First-principles data

| crystal | case | method | remark | E_slab+ads − E_slab − E_ads,free [eV] |
|---|---|---|---|---|
| SF4(ads) on a-SiO2, OH site density 4.1 /nm² | coverage 0.69 per nm², intact | RPBE-D3//r2SCAN+rVV10 | the same calculation in r2SCAN+rVV10 missed its lab check; one small patch, and a learned potential made the glass; the surface is metastable, as it has a lower form | -0.49 |
| SiI4 adsorbed on clean Si(100)-(2×2), primitive cell, buckled dimers | coverage 0.85 per nm², intact | RPBE-D3//r2SCAN+rVV10 | the same calculation in r2SCAN+rVV10 missed its lab check; at best metastable, as a reacted form is lower in r2SCAN+rVV10 | -0.79 |